Q: What does harmonic transition-state theory on RPBE//rev-vdW-DF2 give for the reaction Ru(CH2CHCH2)(CH2CCH2)(cod)* → Ru(CH2CHCH2)(cod)* + CH2CCH2* on Ru(0001) (cod: 1,5-cyclooctadiene) (remark: the barrier may be far too high, as the path may not begin at the reactant's lowest pose)?
A: The log10(k_rev/s⁻¹) at 300 °C, per site at unit coverages is 2.7.

Q: What does harmonic transition-state theory on r²SCAN+rVV10//rev-vdW-DF2 give for the reaction SiH3SiH2SiH2* → SiH3SiH2* + SiH2* on Si/Ti-terminated C54-TiSi2(131) (axes a < b < c) (remark: the same calculation in rev-vdW-DF2 missed its lab check on barriers; an adsorbate has partly split; the barrier may be too low, as DFT didn't follow the whole path)?
A: The log10(k_rev/s⁻¹) at 300 °C, per site at unit coverages is -2.4.

Task: estimate the harmonic transition-state theory on optB88-vdW//rev-vdW-DF2 result for SiBr4* → SiBr3* + Br* on Mo(321) (remark: the same calculation in rev-vdW-DF2 missed its lab check on barriers; it probably has a faster way to split; no saddle, as the path falls straight to the products; a reactant or product has no intact minimum).
Answer: log10(k_rev/s⁻¹) at 300 °C, per site at unit coverages 0.7

Task: estimate the harmonic transition-state theory on r²SCAN+rVV10//rev-vdW-DF2 result for BHCl* → BCl* + H* on Rh(211) (remark: the same calculation in rev-vdW-DF2 missed its lab check on barriers; the slab's lower magnetic state isn't used).
Answer: log10(k_rev/s⁻¹) at 300 °C, per site at unit coverages 8.2